DFT results

- non-crystalline InGaZnO4 formed by cooling at 3 kelvin per picosecond, In atom (with a share of the trapped electrons; neighbours O at 2.12, 2.22, 2.27 and 2.28 Å; nearest metal In at 2.82 Å; 4.11 Å from the defect) at interstitial H (charge -1; as a hydroxyl; nearest metals In at 2.3 Å, Ga at 2.5 Å, In at 2.5 Å, Ga at 2.8 Å and Zn at 3.0 Å): HSE06 ΔSCF on r²SCAN geometries (remark: not checked against measurements; a learned potential made the glass; metals trap two of the electrons, and in HSE06 such forms are almost never as stable as charge +1; without the cell's charged background, about 0.2 eV higher per unit of positive charge) In 3d core-level binding energy shift relative to the In average in the defect-free film -0.86 eV